Simulation summary

[r²SCAN+SOC] Ir5Al6 (C2/m), substitutional Sn on the Al site (12-fold site), 1 in 18 (remark: doubtful: it includes the strain energy of another functional's geometry): energy of substitution = 1.91 eV
[vdW-DF-C09] Hf3ZrRe8 (P3m1) (remark: doubtful: it includes the strain energy of another functional's geometry): formation energy = -0.36 eV per atom
[LDA] Ag3Cu2Al3 (P3m1), (11-20) slab, 7.1 Å film: work function Φ = 4.36 eV
[r²SCAN] Cs2NbSBr5 (I4mm), neutral Cs-site vacancy, 36-atom cell, from the pure elements: formation enthalpy = 5.23 eV
[HSE] MgY2S3 (I4/mmm), (1 0 0) slab, 7.6 Å film (remark: doubtful: it includes the strain energy of another functional's geometry): surface energy γ = 1.05 J/m2
[r²SCAN] La3IrO7 (Cmcm), substitutional Pt on the Ir site, 1 in 4: energy of substitution = 0.63 eV
[PBEsol+DMFT] RbCrSe2 (P-3m1): largest long-lived d-shell local moment in the paramagnetic state = 3.277 μB, largest instantaneous d-shell moment m_inst = 3.466 μB
[PET-OMat-S (machine-learned potential)] Ca4GeS5 (I4), (1 0 0) slab, 4.4 Å film: surface energy γ = 0.53 J/m2
[GGA-PBEsol] A15 tungsten, substitutional Mn impurity (12-fold site), 1 in 32: near-Fermi-level density of states (DOS, window half-width ≈ 0.4 eV) = 0.492 states/eV per atom, spin polarization near the Fermi level = 5.28 %, total spin magnetic moment of the cell = 0.983 μB, largest atomic spin magnetic moment = 1.147 μB
[PET-OMAD-S (machine-learned potential)] PtCuAl4 (C2/m): G_VRH = 42.36 GPa, Hill Young's modulus E_H = 112.3 GPa, polycrystalline Poisson's ratio ν (Hill average) = 0.326, polycrystalline P-wave velocity = 5.149 km/s, polycrystalline transverse sound velocity = 2.618 km/s, Debye characteristic temperature from elastic data = 343.7 K
[GGA-PBEsol] Cs2NiBrCl5 (I4mm) (remark: doubtful: two programs disagree under PBEsol): optical constant k at λ = 589 nm = 0.403
[BEEF-vdW] NbCo (P63/mmc), (10-10) slab, 4.3 Å film: work function Φ = 4.39 eV
[r²SCAN+SOC] Zr4NbCN4 (Cm), neutral N interstitial, 30-atom cell: near-Fermi-level density of states (DOS, window half-width ≈ 0.4 eV) = 0.302 states/eV per atom
[GGA-PBEsol] MgMnAu2 (P4/mmm), (1 1 0) slab, 11.3 Å film: near-Fermi-level density of states (DOS, window half-width ≈ 0.2 eV) = 0.454 states/eV per atom, spin polarization near the Fermi level = -34.46 %, largest atomic spin magnetic moment = 4.141 μB
[HISS] Mg2InSbN4 (Pmn21), substitutional Ag on the Mg site, 1 in 16: computed electronic gap between occupied and empty levels = 1.545 eV, total spin magnetic moment of the cell = 1 μB, largest atomic spin magnetic moment = 0.402 μB
[r²SCAN] TaNbCN (P3m1), substitutional B on the C site, 1 in 9: energy of substitution = 1.50 eV